Simulation summary

intermediate (INT) along the aqueous-phase pathway for Ga–As bond breaking by the OH⁻ anion in the Ga(OH)2(H2O)-AsH2 cluster model of GaAs, 1 further explicit water, etchant at 1 mol/L, hydrolysis; at this point: with the bond broken and no new group other than water on the metal / ωB97M-V/SMD//B3LYP-D4 / net atomic charge of the gallium centre from intrinsic atomic orbitals: 1.38 e / IAO partial charge of the leaving arsenic atom: -0.64 e
second transition state (TS2) on the pathway in which OH⁻ attacks Ga(OH)2(H2O)-AsH2 (a cluster representing GaAs) in water and breaks its Ga–As bond, 4 further explicit waters, etchant at 1 mol/L, hydrolysis; at this point: H transfer / ωB97M-V/SMD//B3LYP-D4 / net atomic charge of the gallium centre from intrinsic atomic orbitals: 1.36 e / IAO partial charge of the leaving arsenic atom: -0.45 e